## MgZnTe₂, (110)-oriented slab, about 11 Å thick, with S for the outermost Te
LDA results
electron affinity: 4.23 eV

## Mg3MnO4 (I4/mmm), (100) surface, 4.3 Å film
HSE06 results
remark: not the ground state
electron affinity: 1.74 eV

## Y₂CrMnO₆ (010) surface (P2₁/c, #14), 5.6 Å film
r2SCAN results
remark: not the ground state
electron affinity: 3.50 eV

## strontium trisulfide (010) surface (Aea2, #41), 16.1 Å film
LDA results
electron affinity: 3.93 eV

## NaInSi₂O₆ (001) surface (C2/c, #15), 10.3 Å film
r²SCAN+D3(BJ)+SOC results
electron affinity: 4.10 eV

## wolframite-type magnesium molybdate (110) surface, 7.2 Å film
HISS results
electron affinity: 4.22 eV

## RhSbO₄ (100) surface (I4₁md, #109), 9.8 Å film
HISS+SOC results
remark: doubtful
electron affinity: 6.07 eV

## Fr₅AuBr₄ (100) surface (I4/mmm, #139), 5.2 Å film
r2SCAN results
electron affinity: 1.19 eV

## BaNbRhO₆ (112̄0) surface (P312, #149), 5.3 Å film
r2SCAN results
electron affinity: 5.24 eV

## Li5NBr2 (Immm), (010) surface, 12.0 Å film
HISS results
electron affinity: 1.51 eV

## tetragonal BaO2 (I4/mmm), (100) surface, 3.8 Å film
HSE12 results
electron affinity: 1.13 eV

## rock salt sodium chloride (001) surface, 11.2 Å film
PBEsol+D3(BJ) results
electron affinity: 1.57 eV
observed: NaCl (rock salt, Fm-3m): electron affinity = 0.5 eV (single crystal, from lowering of Na work function at Na colloids in NaCl, photoconductivity versus photoemission threshold)